Compound  Space group  Functional  Result
Ga₂AlZn₃Y₃La₃  Imm2, no. 44  GGA-PBEsol  lowest optical phonon at the zone centre (negative if imaginary) 43.92 cm⁻¹
ZnMg₄S₅  I-4m2, no. 119  r²SCAN+rVV10  mean electron mass 0.26 m_e